Simulation summary

monoclinic Sc<sub>3</sub>AsTe(100) (#11), film thickness 6.4 Å by r2SCAN → near-Fermi-level density of states (DOS, window half-width ≈ 0.2 eV) 1.073 states/eV per atom
NbMoSe3Te (Pmn21), sheet, 2 layers by r²SCAN+D3(BJ) → near-Fermi-level density of states (DOS, window half-width ≈ 0.2 eV) 0.756 states/eV per atom
monoclinic La<sub>6</sub>P<sub>5</sub>S(010) (#12), film thickness 18.9 Å by r²SCAN+D4 → near-Fermi-level density of states (DOS, window half-width ≈ 0.2 eV) 0.263 states/eV per atom
orthorhombic lanthanum platinum arsenide (La<sub>2</sub>PtAs) (#63), (010) surface plane, film thickness 11.8 Å by r2SCAN → near-Fermi-level density of states (DOS, window half-width ≈ 0.2 eV) 0.555 states/eV per atom
tetragonal Ni<sub>3</sub>ZnAl<sub>2</sub> intermetallic (#123), (110) surface plane, film thickness 6.1 Å by r2SCAN → near-Fermi-level density of states (DOS, window half-width ≈ 0.2 eV) 0.415 states/eV per atom
ScAgSn (P-6m2) by vdW-DF2 → near-Fermi-level density of states (DOS, window half-width ≈ 0.2 eV) 0.651 states/eV per atom, average v<sub>F</sub> 3.762 10⁵ m/s
BaNi2Ge (P63/mmc), (10-10) surface, 10.7 Å film by PBEsol (remark: doubtful) → near-Fermi-level density of states (DOS, window half-width ≈ 0.2 eV) 0.736 states/eV per atom
cubic strontium molybdenum fluoride (SrMoF<sub>6</sub>) (#225), (001) surface plane, film thickness 13.0 Å by r2SCAN (remark: doubtful: the run may have ended in a false, metastable or unconverged electronic or spin state) → near-Fermi-level density of states (DOS, window half-width ≈ 0.2 eV) 0.565 states/eV per atom
tetragonal Pd<sub>5</sub>Ag<sub>4</sub>Zn intermetallic (#123), (110) surface plane, film thickness 8.0 Å by PBEsol (remark: doubtful) → near-Fermi-level density of states (DOS, window half-width ≈ 0.2 eV) 0.400 states/eV per atom
trigonal lithium manganese iridium oxide (LiMnIrO<sub>6</sub>) (#149) by r2SCAN (remark: doubtful) → near-Fermi-level density of states (DOS, window half-width ≈ 0.2 eV) 0.385 states/eV per atom, DOS spin polarization near E<sub>F</sub> -97.54 %, highest spin magnetic moment among all atomic sites 2.461 μ_B
hexagonal hafnium palladium phosphide (Hf<sub>2</sub>PdP<sub>2</sub>) (#194), (10-10) surface plane, film thickness 13.5 Å by PBEsol → near-Fermi-level density of states (DOS, window half-width ≈ 0.2 eV) 0.310 states/eV per atom
tetragonal Nb<sub>5</sub>Mo<sub>4</sub>Ru intermetallic (#123), (110) surface plane, film thickness 9.0 Å by r²SCAN+SOC → near-Fermi-level density of states (DOS, window half-width ≈ 0.2 eV) 0.788 states/eV per atom
orthorhombic zirconium oxide (Zr<sub>2</sub>O) (#58), (001) surface plane, film thickness 9.6 Å by HSEsol → near-Fermi-level density of states (DOS, window half-width ≈ 0.2 eV) 0.540 states/eV per atom
monoclinic niobium carbide (Nb<sub>10</sub>C<sub>7</sub>) (#12), (110) surface plane, film thickness 9.7 Å by HSE06 → near-Fermi-level density of states (DOS, window half-width ≈ 0.2 eV) 0.365 states/eV per atom
cubic GdHg intermetallic (#221), (110) surface plane, film thickness 13.1 Å by HSE06 → near-Fermi-level density of states (DOS, window half-width ≈ 0.2 eV) 0.541 states/eV per atom, DOS spin polarization near E<sub>F</sub> 22.67 %, highest spin magnetic moment among all atomic sites 7.475 μ_B
Ni3Fe (R-3m) by PBEsol → near-Fermi-level density of states (DOS, window half-width ≈ 0.2 eV) 1.204 states/eV per atom, average v<sub>F</sub> 2.713 10⁵ m/s, DOS spin polarization near E<sub>F</sub> -64.26 %, highest spin magnetic moment among all atomic sites 2.472 μ_B [measured: Ni3Fe (Pm-3m): ordered moment 3 μB (for Fe, ordered alloy, approximate value, neutron scattering)]
tetragonal Mg<sub>3</sub>Pd<sub>2</sub>In intermetallic (#123), (110) surface plane, film thickness 6.6 Å by r²SCAN+SOC → near-Fermi-level density of states (DOS, window half-width ≈ 0.2 eV) 0.281 states/eV per atom
monoclinic barium silver germanide (Ba<sub>4</sub>AgGe) (#15), (001) surface plane, film thickness 9.2 Å by rev-vdW-DF2 → near-Fermi-level density of states (DOS, window half-width ≈ 0.2 eV) 1.033 states/eV per atom
Pd4In3Al (P4/mmm), (110) surface, 6.6 Å film by PBEsol → near-Fermi-level density of states (DOS, window half-width ≈ 0.2 eV) 0.506 states/eV per atom
orthorhombic yttrium carbide (Y<sub>3</sub>C) (#71), (010) surface plane, film thickness 5.0 Å by HSE12s (remark: doubtful) → near-Fermi-level density of states (DOS, window half-width ≈ 0.2 eV) 0.543 states/eV per atom
TiGa (I41/amd) by HSE06 → near-Fermi-level density of states (DOS, window half-width ≈ 0.2 eV) 0.506 states/eV per atom
tetragonal RhIn<sub>2</sub> intermetallic (#140), (101) surface plane, film thickness 8.6 Å by r2SCAN (remark: doubtful: the cells may differ in a second way, such as a distortion that only some of them made, so their differences needn't come from the stated change) → near-Fermi-level density of states (DOS, window half-width ≈ 0.2 eV) 0.648 states/eV per atom
monoclinic Cu<sub>8</sub>Al<sub>3</sub> intermetallic (#12), (100) surface plane, film thickness 11.9 Å by vdW-DF3-opt2 → near-Fermi-level density of states (DOS, window half-width ≈ 0.2 eV) 0.376 states/eV per atom
hexagonal barium silver silicide (BaAgSi) (#194), (11-20) surface plane, film thickness 4.4 Å by PBEsol → near-Fermi-level density of states (DOS, window half-width ≈ 0.2 eV) 1.186 states/eV per atom